Simulation summary

Within RPBE//rev-vdW-DF2, the reaction O2* → 2 O* on Ru(0001) precovered with 1.3 chd per nm² (1.59 nm² cell, chd: 1,3-cyclohexadiene) (remark: the search may have missed a lower arrangement of the layer; any barrier to entering the layer is left out; the saddle is mainly another motion than the bond's breaking) is found to have a transition-state energy referenced to the vapor-phase reactant of -1.49 eV.
Within optB88-vdW//rev-vdW-DF2, the splitting of surface-bound HF into fluorine and hydrogen adatoms on the (110) face of molybdenum precovered with 11.6 carbon atoms per square nanometer (surface cell area 1.12 nm²) (remark: the same calculation in rev-vdW-DF2 missed its lab check on clean surfaces' barriers; the layer has a lower arrangement that the search missed; the surface itself rearranges; counts from the reactant's rearranged layer; the search may have missed a lower arrangement of the layer; may include a further rebuilding of the surface; any barrier to entering the layer is left out) is found to have a transition-state energy referenced to the vapor-phase reactant of -0.11 eV.